Calculated properties

Formula, System, Functional, Remark, Transition level (2-/0) below Ec [eV], Acceptor level (-/0) below Ec [eV], Double acceptor level (2-/-) below Ec [eV]
an interstitial O2 molecule in amorphous InGaZnO4 of low density (5.53 g/cm³), "at a site beside a void where it rests at charge 0 as a triplet O2 molecule, with O bonded to no metal, and O bonded to no metal", HSE06 (relaxed in HSE06), "a learned potential made the glass; not checked against measurements, and a related check on crystals missed; one site in one model; the glass itself moved as HSE06 relaxed it", 0.03, 0.21, -0.16